First-principles data

## IrPdGe (P4/nmm), ε_biax = +1% in the (100) plane
GGA-PBEsol results
density of states within about 0.2 eV of the Fermi level: 0.692 states/eV per atom
energy relative to the unstrained cell: 2.200 meV/atom
mean in-plane stress, positive in tension: 2.307 GPa

## CuNb2Sb3 (P-4m2)
HSE results
density of states within about 0.2 eV of the Fermi level: 0.446 states/eV per atom

## PdPtCu2O4 (P2/m)
GGA-PBEsol results
density of states within about 0.2 eV of the Fermi level: 0.750 states/eV per atom

## HgSnSTe (P4/mmm), at 2 GPa
LDA results
density of states within about 0.2 eV of the Fermi level: 0.249 states/eV per atom
mean Fermi velocity: 7.892 10⁵ m/s

## BaPbTa2O6 (P4/mmm), ε_biax = +2% in the (001) plane
MS2 results
density of states within about 0.2 eV of the Fermi level: 0.357 states/eV per atom

## LiLaPd (P-62m), with the lattice vectors of MgLaPd
WC results
density of states within about 0.2 eV of the Fermi level: 0.635 states/eV per atom

## Ta4IrZn3 (Pmmm)
LDA results
density of states within about 0.2 eV of the Fermi level: 0.520 states/eV per atom

## Sr2TiNbO6 (Fm-3m)
GGA-PBEsol results
density of states within about 0.2 eV of the Fermi level: 0.203 states/eV per atom
shear modulus (Hill average): 104.0 GPa
Young's modulus (Hill average): 262.9 GPa
elastic constant C11: 363.0 GPa
elastic constant C12: 96.04 GPa
elastic constant C44: 88.01 GPa

## VFe5 (Cmmm)
GGA-PBEsol results
remark: doubtful
density of states within about 0.2 eV of the Fermi level: 0.716 states/eV per atom
spin polarisation near the Fermi level: 12.86 %
largest spin moment on one atom: 2.148 μB

## Sr2CoPd3Al4 (P-4m2)
LDA results
density of states within about 0.2 eV of the Fermi level: 0.638 states/eV per atom
largest spin moment on one atom: 0.000 μB

## TaS (P63/mmc)
r²SCAN+rVV10 results
density of states within about 0.2 eV of the Fermi level: 0.579 states/eV per atom
mean Fermi velocity: 6.509 10⁵ m/s

## InSbTe3 (P3m1)
rVV10 results
density of states within about 0.2 eV of the Fermi level: 0.175 states/eV per atom

## Ta2W4Mo (R-3m), uniaxial [0001] strain of +2.4%
LDA results
density of states within about 0.2 eV of the Fermi level: 0.377 states/eV per atom

## theta-Al2Cu
AM05 results
density of states within about 0.2 eV of the Fermi level: 0.337 states/eV per atom

## PdZnO2 (R-3m)
r²SCAN results
density of states within about 0.2 eV of the Fermi level: 0.661 states/eV per atom
mean Fermi velocity: 3.814 10⁵ m/s

## RuRhCo6 (Pmm2), ε_biax = -2% in the (001) plane
GGA-PBEsol results
density of states within about 0.2 eV of the Fermi level: 1.130 states/eV per atom
spin polarisation near the Fermi level: -5.40 %
largest spin moment on one atom: 1.607 μB
mean in-plane stress, positive in tension: -10.10 GPa

## AgZn2GaO4 (I-42m), at 4 GPa
GGA-PBEsol results
density of states within about 0.2 eV of the Fermi level: 0.197 states/eV per atom

## Pt2AuTe6 (P-31m)
OFR2 results
density of states within about 0.2 eV of the Fermi level: 0.479 states/eV per atom

## Mg7Zn (P-6m2), +0.5% uniaxial strain along [1-100]
BEEF-vdW results
remark: doubtful
density of states within about 0.2 eV of the Fermi level: 0.340 states/eV per atom

## Sc6PtS2 (P-62m)
HSE results
density of states within about 0.2 eV of the Fermi level: 0.725 states/eV per atom

## HfMoZr2Si4 (Pmmm), with the lattice vectors of HfMoW2Si4
HSE results
density of states within about 0.2 eV of the Fermi level: 0.372 states/eV per atom

## FeCo4Ga5 (P4/mmm)
LDA results
density of states within about 0.2 eV of the Fermi level: 0.775 states/eV per atom
spin polarisation near the Fermi level: -28.08 %
largest spin moment on one atom: 1.619 μB

## L12 VPd3
BEEF-vdW results
density of states within about 0.2 eV of the Fermi level: 1.293 states/eV per atom
spin polarisation near the Fermi level: 84.73 %
largest spin moment on one atom: 1.514 μB

## MgZrZn (P4/nmm), +3% shear, axes [100] and [001]
HSE results
density of states within about 0.2 eV of the Fermi level: 0.493 states/eV per atom
energy relative to the unstrained cell: 3.854 meV/atom
shear stress: 2.075 GPa